crystal & space group & system & experimental value & functional & total magnetic moment per atom [μB per atom] \\
\hline
L21 Co2FeAl & - & uniaxial strain ∥ [111]: +1.5% & unstrained Co2FeAl (Fm-3m): saturation moment per atom = 1.38 μB (at 4.2 or 5 K) & DFT-LDA & 1.21 \\
trigonal VW3Se7Te & P3m1 & - & - & rVV10 & 0.08 \\